When As1 Bi1 S3 (Pmn21) is calculated with vdW-DF-cx (remark: doubtful: it includes the strain energy of another functional's geometry), the mixing enthalpy with respect to Pnma As2S3 and Pnma Bi2S3 is 42.06 meV atom⁻¹.